Computed values

1. hexagonal manganese bismuth (MnBi) (P6_3/mmc), (11-20) slab, 8.6 Å film: LDA (remark: doubtful: it includes the strain energy of another functional's geometry) E_surf 1.01 J/m^2
2. orthorhombic PtZrSi (Pnma), (010) slab, 7.8 Å film: MACE-MPA-0 (machine-learned potential) E_surf 2.11 J/m^2
3. trigonal Nb2TaC3 (P-3m1), (10-10) slab, 11.0 Å film: PBE E_surf 3.15 J/m^2
4. tetragonal FeNiRbAs2 (I-4m2), (100) slab, 7.6 Å film: LDA (remark: doubtful: it includes the strain energy of another functional's geometry) E_surf 1.00 J/m^2